First-principles data

Compound & Case & Theory & Remark & Result \\
\hline
clean Si(111)-2×2 with adatoms & band of the Si-B stretch of BH2 bonded to Si (mixed with the motion of the slab's own bonds; one mode per cell) at the reacting site after the step BH3(g) → BH2* + H* (at an adatom and the nearest rest atom (bare Si and bare Si)), 1.5 nm² cell & r2SCAN+rVV10 & the product may have lower forms & harmonic frequency 655 cm⁻¹; harmonic wavenumber after deuteration (H → D) 612 cm⁻¹ \\
α-cristobalite SiO2(101) with 4.9 single silanols per nm² & reaction O-H* + Mn(EtCp)2 → O-Mn(EtCp)* + EtCpH (first ligand exchange), 1.63 nm² cell & r2SCAN+rVV10 & this method missed its lab check on barriers; a higher saddle may lie on the way; a spin crossing wasn't calculated & activation energy with respect to the adsorbed reactant 0.67 eV; ΔE‡_rev (adsorbed products) 0.68 eV; overall activation energy, largest rise from any state to a later one, with desorption included 1.12 eV \\
bare Ru(0001) & reaction [C2H3O2]* + HfCpCl3 → Cl* + [C2H3O2]Hf(C5H5)Cl2* (HfCpCl3 = trichloro(cyclopentadienyl)hafnium) at a full inhibitor layer of acetic acid (bound by AcOH → C2H3O2* + ½ H2; 7.6 per nm²), less one molecule per cell,, 1.57 nm² cell & r2SCAN+rVV10 & not checked against measurements & TS energy relative to separated reactants 0.32 eV; energy barrier with respect to the adsorbed state 0.76 eV; energy change of reaction from isolated reactants to adsorbed products -1.26 eV \\
gas-phase dissociative ionization e⁻ + WO2Me → WO2⁺ + CH3 + 2 e⁻ & - & CCSD(T)//ωB97X-D3(BJ) & not checked against measurements; some of this molecule's thresholds have a large triples correction & E$_{th}$ (thermochemical, 0 K) 11.95 eV \\